With r²SCAN, we obtain for La incorporated on the Ce sublattice (LaCe) in Sn<sub>2</sub>Ir<sub>2</sub>Ce (space group Cmme) (1 in 6) (remark: doubtful: it includes the strain energy of another functional's geometry) a ΔE<sub>sub</sub> of -0.9 eV. Calculations on Yb incorporated on the Ba sublattice (YbBa) in cubic perovskite NbBaO<sub>3</sub> (1 in 8) with PET-OMat-S (machine-learned potential) yield a ΔE<sub>sub</sub> of 1.6 eV. Calculations on Co incorporated on the Ni sublattice (CoNi) in NiSrGe<sub>3</sub> (space group I4mm) (1 in 5) with vdW-DF-cx (remark: doubtful: it includes the strain energy of another functional's geometry) yield a ΔE<sub>sub</sub> of 0.2 eV. Calculations on Cd incorporated on the Cu sublattice (CdCu) in CuZr<sub>2</sub>S<sub>4</sub> (space group I4<sub>1</sub>/amd) (1 in 4) with GGA-PBEsol yield a ΔE<sub>sub</sub> of 0.5 eV.